Computed values

LAK ΔSCF on r²SCAN geometries gives a Ga atom (with a share of the trapped electrons; neighbours O at 1.87 and 1.94 Å; nearest metal Ga at 2.49 Å; 3.2 Å from the defect) at interstitial H (charge -1; as a hydroxyl; nearest metals Ga at 2.4 Å, Ga at 2.4 Å, Ga at 2.8 Å, Ga at 3.2 Å and Ga at 3.4 Å) in glassy Ga2O3 (remark: not checked against measurements; a learned potential made the glass; metals trap two of the electrons, and in HSE06 such forms are almost never as stable as charge +1; includes a lasting rearrangement of the glass; without the cell's charged background, about 0.2 eV higher per unit of positive charge) a Ga 2p binding energy relative to the average for gallium in the defect-free film of 0.11 eV.

r2SCAN gives selenium on the oxygen site (Se_O) in m-hafnia (3-fold Hf-coordinated O site, mean distance 2.08 Å, total magnetic moment 1 μB for q = +1 and 0 μB for q = 0) (remark: it has rearranged away from the named sites; one charge is never the lowest (negative U); the host also self-traps holes; such energies were too low in their lab check) a vertical photoluminescence energy for hole capture at charge 0 of 0.41 eV and a vertical photoionisation energy for hole release from charge state +1 of 2.40 eV.

optB88-vdW//rev-vdW-DF2 gives SiHN(C(CH3)(NCH(CH3)2))(CH(CH3)2)/Cu(111) (remark: the same calculation in rev-vdW-DF2 missed its lab check) a formation energy relative to CH4(g), NH3(g), SiH4(g) and H2(g) of 5.48 eV.

transition-state theory on r²SCAN+rVV10 predicts that the reaction Si2H6(g) → Si2H5* + H* (dissociative adsorption) at the two atoms of one dimer (bare Si and bare Si) on clean Si(001)-2×1 with −1.5% in-plane biaxial strain (in-plane supercell area 2.29 nm²) (remark: this method missed its lab check on barriers) has a log₁₀ of the first-order rate constant for reaction from the adsorbed state, in s⁻¹, at 800 °C of 10.7 and a log₁₀ of the first-order rate constant for reaction from the adsorbed state, in s⁻¹, at 1000 °C of 10.8.

B2GP-PLYP-D3(BJ)//ωB97X-D3(BJ) gives the gas-phase dissociative electron attachment e⁻ + La(iPr-fmd) → La + iPr-fmd⁻ (iPr-fmd: N,N'-diisopropylformamidinato) (remark: not checked against measurements; a ground state's spin is unsure; spin-contaminated; an atom's spin-orbit lowering may be too small) a 0 K thermochemical threshold energy of 2.67 eV.

r²SCAN+rVV10 gives distorted cubic TaN(100), bare, with adsorbed H2 (molecular adsorbate, areal density 0.65 nm⁻²) (remark: the thin slab distorts; the surface is metastable, as it has a lower form) a net atoms-in-molecules (Bader) charge on the adsorbate of 0.00 e and a ΔΦ_ads of -0.13 eV.

rev-vdW-DF2 gives the band of the symmetric Ga-C stretch of CH3 bonded to Ga (mixed with the motion of the slab's own bonds; 2 modes per cell) at the reacting site after the step O-H* + GaMe3 → O-GaMe2* + CH4 on alpha-cristobalite SiO2 (101) surface carrying 4.9 × 10¹⁴ single silanols/cm² (1.6 nm² per periodic cell) (remark: such values missed their lab check in r2SCAN+rVV10; the product may have lower forms; less sure, as it couples to atoms that were held) an intensity-weighted band center in the harmonic approximation of 545 cm⁻¹.

a collision-limit estimate on CCSD(T)//PBE0-D3(BJ) predicts that the gas-phase reaction SF5 → SF4 + F (remark: not checked against measurements) has a log₁₀ of the upper-bound high-pressure-limit rate coefficient in s⁻¹ at 200 °C of 0.3, a log₁₀ of the upper-bound high-pressure-limit rate coefficient in s⁻¹ at 300 °C of 3.2 and a log₁₀ of the upper-bound high-pressure-limit rate coefficient in s⁻¹ at 400 °C of 5.4.

HSE06 gives V_O–2H complex near the interface of a-Al2O3 on a-InGaZnO4 (within non-crystalline Al2O3, 1.2 Å from interface no. 1) (remark: one site in one model; the passivant doesn't stay bonded at the defect; includes a wider rearrangement of the stack; an unsure charge correction; its depth differs with its charge; this method missed its lab check) a thermodynamic transition level ε(+4/+2) relative to the valence band maximum of amorphous InGaZnO4 of 2.62 eV.

ωB97M-V/SMD//B3LYP-D4 gives the aqueous oxidation of the Ge-Ge bond of GeH(GeH3)(SiH3)-GeH3 (a cluster model of SiGe) by HO2⁻ (3 further explicit waters, etchant at 1 mol/L, one-step oxidation) (remark: this method missed its lab check; probably too high, as this functional overestimates saddles with a long O-O bond; ωB97M-V's barriers for Ge and SiGe are far above those from measured etch rates) a free energy of activation ΔG_act (25 °C, max. rise from reactants or any prior minimum) of 122.4 kJ/mol, a log10 of the Eyring rate constant per bond (s⁻¹) at 25 °C and 1 M etchant of -8.6 and a common logarithm of the per-bond second-order rate constant k2 in L mol⁻¹ s⁻¹ (Eyring theory, 25 °C, infinite dilution) of -8.6.

r2SCAN gives a free-standing 0.56 nm diameter [111] nanowire of Rh [Fm-3m] (12 atoms per repeat, 300 K, current along the wire) (remark: not checked against measurements; a lower magnetic state may have been missed; magnetic here, unlike the bulk, perhaps spuriously; another spin state competes) a Sharvin conductance at a Fermi-level offset of -0.2 eV of 2.91 G₀, a Sharvin conductance at a Fermi-level offset of -0.1 eV of 3.24 G₀, a Sharvin conductance at a Fermi-level offset of +0.1 eV of 2.55 G₀ and a Sharvin conductance at a Fermi-level offset of +0.2 eV of 2.04 G₀.

r2SCAN gives a Zn atom (bonded to 4 O; 2.13 Å from the defect) at an O vacancy holding one H (charge -1; as H on metal; the missing O was bonded to 1 Ga and 3 Zn; nearest metals Ga at 1.7 Å, Zn at 1.8 Å, Zn at 2.1 Å, Ga at 3.7 Å and In at 3.7 Å) in amorphous InGaZnO4 of low density (4.75 g/cm³) (remark: such values missed their lab check; a learned potential made the glass; it may ionize in a larger cell; metals trap two of the electrons, and in HSE06 such forms are almost never as stable as charge +1) a ⁶⁷Zn quadrupolar coupling constant C_Q of 23.1 MHz and an asymmetry ηQ of the quadrupole coupling tensor of 0.42.

PBE0-D3(BJ) gives the gas-phase reaction Cu(acac)2 + HF → CuF(acac) + Hacac (acac: acetylacetonato) (remark: not checked against measurements) an enthalpy of reaction at 298 K of 68.3 kJ/mol and a molar reaction entropy Δ_rS_m at 298 K and 1 bar of 65 J/(mol K).

ωB97M-V//ωB97X-D3(BJ) gives the gas-phase dissociative ionization e⁻ + SiMe(NC4H8) → Si(NC4H8)⁺ + CH3 + 2 e⁻ (ligand: pyrrolidino) (remark: not checked against measurements) a 0 K thermochemical threshold energy of 9.26 eV.

PBEsol + Boltzmann transport predicts that Al-terminated CsCl-type NiAl(100) with an ordered adlayer of one H atom per primitive surface cell (1×1 lateral periodicity) (remark: the same calculation in r2SCAN missed its lab check on pure metals; the layer's order was imposed; the layer has no moiré or disorder to scatter from) has a diffuse scattering fraction 1 - p (0 for specular scattering) of 0.011 and a Δρ·d per surface, thick-film limit of 0.13 μΩ cm nm.

r²SCAN+rVV10 gives a free-standing (101) film of 8 cation layers cut from polar orthorhombic (Pca21) ZrO2 (polar axis c, at +3% biaxial strain, with 1 × (OH⁻ added on the positive face and H⁺ added on the negative face) per 39 Å² cell) (remark: not checked against measurements) an average bond length d_avg in cation layer 7 counted from the face on the positive side of the polarization of 2.157 Å and an average bond length d_avg in cation layer 8 counted from the face on the positive side of the polarization of 2.076 Å.

PBE0-D3(BJ)//ωB97X-D3(BJ) predicts that the gas-phase dissociation TeMe(CF3) → TeMe + CF3 (remark: not checked against measurements) has a bond dissociation energy at 0 K of 2.14 eV.

r2SCAN gives interstitial sodium (Na_i) in magnesium aluminate spinel [Fd-3m] a sodium Bader net charge at a total defect charge of +1 of 0.83 e.

rev-vdW-DF2 on r²SCAN+rVV10 geometries predicts that one Ga atom on free-standing nanoporous graphene with a pore made by removing one carbon hexagon, its 6 rim atoms replaced by N (remark: not checked against measurements; leaving the opening costs more) has a permeation barrier across the sheet, referenced to the landing site of 0.05 eV.

HSE06 on r²SCAN geometries predicts that an O atom (bonded to 3 In and 1 Zn; 2.69 Å from the defect) at interstitial H (charge +1; as a hydroxyl; nearest metals In at 2.5 Å, In at 2.7 Å, In at 2.7 Å, Zn at 2.8 Å and Zn at 2.9 Å) in amorphous oxide of In and Zn in the atomic ratio 1:1 (remark: such values missed their lab check; a learned potential made the glass; includes a lasting rearrangement of the glass) has a nuclear quadrupole coupling constant C_Q of ¹⁷O of 2.12 MHz.

PBEsol predicts that the anatase polymorph of TiO2 with 1 O-site vacancy and substitution of 1 Ti by Be per 12 formula units (most stable configuration found, cell and ions fully relaxed, Cm symmetry) (remark: not checked against measurements) has a lowest non-acoustic phonon frequency at the gamma point (35-atom cell, LO-TO splitting omitted) of 79 cm⁻¹ and a highest zone-centre optical phonon frequency in the 35-atom cell without LO-TO splitting of 892 cm⁻¹.

r2SCAN predicts that an In atom (neighbours O at 2.06, 2.06, 2.16 and 2.20 Å; H at 2.05 Å; nearest metal Ga at 3.23 Å; 2.05 Å from the defect) at an O vacancy holding two H (charge 0; as two H on metals; the missing O was bonded to 4 In; nearest metals In at 2.2 Å, In at 2.2 Å, In at 2.2 Å, In at 2.3 Å and In at 3.7 Å) in amorphous In-Ga-Zn oxide (In:Ga:Zn = 4:1:1) (remark: not checked against measurements; a learned potential made the glass; includes a lasting rearrangement of the glass; with the core hole its sign may differ) has an initial-state contribution to the In 1s binding energy shift from the average over In atoms in the defect-free film of 0.24 eV and an initial-state ΔBE(In 1s) vs. the same atom without the defect of 0.28 eV.

r²SCAN+rVV10 predicts that the reaction Si-F + HBr → Si-Br + HF of one molecule with one Si-F bond in FSG dielectric (SiOF) with [F] = 7 at.% (Si36F8O68) (at one 1.57 Å bond picked as typical, with the attacked Si bonded to 1 F and 3 O, and the leaving F to 1 Si, before the molecule comes) (remark: the glass is a bond-switching model) has a Bader charge on the attacked Si atom of 3.28 e and a q_Bader(leaving F) of -0.84 e.

HSE06 predicts that platinum on the aluminum site (Pt_Al) in wurtzite aluminum nitride [P6_3mc] has a maximum stable charge state of 2 e and a lower limit of the stable charge states of -3 e.